r2SCAN+D3(BJ)-ATM+SOC run on GeTiO₄ (Cc, monoclinic), biaxially strained by +2% in the (100) plane (remark: doubtful: the cells may differ in a second way, such as a distortion that only some of them made, so their differences needn't come from the stated change) finished: energy relative to the unstrained cell = 0.647 meV/atom, mean in-plane stress, positive in tension = 0.189 GPa
DFT (PBEsol) run on AgTlSe (Pnma, orthorhombic), biaxially strained by -0.8% in the (010) plane finished: energy relative to the unstrained cell = 0.485 meV/atom, mean in-plane stress, positive in tension = -0.420 GPa